DFT results

crystal  symmetry  theory  energy spacing of the two uppermost valence bands [eV]
trigonal Re<sub>2</sub>TlCsO<sub>8</sub>  P-3m1, no. 164  r2SCAN+rVV10  0.82
orthorhombic potassium pentachloronitrosylruthenate(II)  Pnma, no. 62  r²SCAN  0.00
orthorhombic HgPrRbSe<sub>3</sub>  Cmcm, no. 63  r2SCAN+rVV10  0.01
monoclinic Ta<sub>2</sub>Zn<sub>2</sub>O<sub>7</sub>  C2/c, no. 15  r²SCAN  0.00
orthorhombic CrLiKO<sub>4</sub>  Pna2<sub>1</sub>, no. 33  r²SCAN  0.00
triclinic C<sub>15</sub>H<sub>18</sub>O<sub>4</sub>S  P-1, no. 2  r2SCAN+rVV10  0.04
trigonal CeLiRbBr<sub>6</sub>  P-31c, no. 163  r2SCAN+rVV10  0.00
tetragonal AcCsF<sub>4</sub>  P4/mmm, no. 123  r²SCAN  0.07
triclinic C<sub>40</sub>H<sub>28</sub>O<sub>2</sub>P<sub>2</sub>  P-1, no. 2  r2SCAN+rVV10  0.78
rhombohedral Al<sub>2</sub>RaSb<sub>2</sub>O<sub>7</sub>  R32, no. 155  r²SCAN  0.57
Sr4PI5  C2/m  r2SCAN+rVV10  0.10
CuGaI3Cl  P1  r2SCAN+rVV10  0.01
monoclinic C<sub>7</sub>H<sub>7</sub>BrO<sub>2</sub>  P2<sub>1</sub>, no. 4  r2SCAN+rVV10  0.00
LiNbOsGe  F-43m  r²SCAN  0.00
C18H20N2O6S2  C2  r2SCAN+rVV10  0.53
rhombohedral AlSiPo  R-3m, no. 166  r2SCAN+rVV10  0.57
Mg3HgPo4  P-43m  r2SCAN+rVV10  0.00
Rb2LiSbF6  Fm-3m  r²SCAN  2.89
orthorhombic lead sesquioxide  Pnma, no. 62  r²SCAN  0.00
monoclinic Rh<sub>2</sub>CoRb<sub>3</sub>S<sub>6</sub>  C2/m, no. 12  r²SCAN  0.18
Be3AlH9  Cc  r²SCAN  0.09
rhombohedral PbSrNa<sub>2</sub>F<sub>6</sub>  R3, no. 146  r²SCAN  1.48
triclinic C<sub>16</sub>H<sub>28</sub>Cl<sub>2</sub>Pt  P-1, no. 2  r2SCAN+rVV10  0.32
hexagonal strontium hexagallate  P6<sub>3</sub>mc, no. 186  r²SCAN  0.00